Calculated properties

With r2SCAN+SOC, we obtain for Na3AuC4N4 [R3c] a formation energy of -0.17 eV per atom.
With DFT-PBEsol, we obtain for Pb4Ge2SeTe5 [P3m1] a formation energy of -0.28 eV per atom.
With MS2, we obtain for NaZnAs [P63/mmc] a formation energy of -0.38 eV per atom.
With N12, we obtain for ScGaAl2O6 [R3m] (remark: doubtful: it includes the strain energy of another functional's geometry) a formation energy of -2.75 eV per atom.
With PET-OMat-S (machine-learned potential), we obtain for Mn3Pb [P63/mmc] a formation energy of 0.33 eV per atom.
With rev-vdW-DF2, we obtain for Ge3Sn6C [R3m] (remark: doubtful: it includes the strain energy of another functional's geometry) a formation energy of 0.34 eV per atom.
With DFT-HSE06, we obtain for MgY2Cd [P4mm] (remark: doubtful: it includes the strain energy of another functional's geometry) a formation energy of -0.16 eV per atom.
Calculations on Ba2LaTaO6 [C2/m] with WC (remark: doubtful: it includes the strain energy of another functional's geometry) yield a formation energy of -3.15 eV per atom.
With DFT-r2SCAN, we obtain for ScPd2In2 [P-3m1] a formation energy of -0.75 eV per atom.
With DFT-HSE06, we obtain for TlMgZnBO3Br2 [R3] a formation energy of -1.94 eV per atom.
With BLYP+D3(BJ), we obtain for CuHg2GaSe4 [I-42m] a formation energy of -0.31 eV per atom.
Calculations on La2RhCuC [P4/mmm] with vdW-DF2 yield a formation energy of -0.48 eV per atom.
With PET-MAD-S 1.6 (machine-learned potential), we obtain for RuPt3 [Pmmm] a formation energy of 0.03 eV per atom.
Calculations on CdAlAsSe [R3m] with DFT-r2SCAN yield a formation energy of -0.68 eV per atom.
Calculations on Ca2AsH [P-3m1] with SCAN+rVV10 yield a formation energy of -0.76 eV per atom.
Calculations on PtAuNi2Si2 [P3m1] with DFT-r2SCAN yield a formation energy of -0.30 eV per atom.